Calculated properties

r2SCAN+rVV10 predicts that a neutral S atom on Ge's site in (2×1) phase of Cl-covered Ge(001) (slab model with a 1.28 nm² lateral cell) (remark: this method missed its lab check; the dopant has lost some of that site's bonds) has a fourth-layer segregation energy between the dimer rows, referenced to the ninth layer, negative if favourable of -0.19 eV.
HSE06-D3(BJ)//r2SCAN+rVV10 predicts that a neutral S atom on Si's site in H-terminated Si(001)-(2×1) under +1.5% in-plane strain (slab model with a 2.44 nm² lateral cell) (remark: r2SCAN+rVV10 missed its lab check; may include the trapping of the dopant's carrier) has a fourth-layer segregation energy between the dimer rows, referenced to the ninth layer, negative if favourable of 0.16 eV.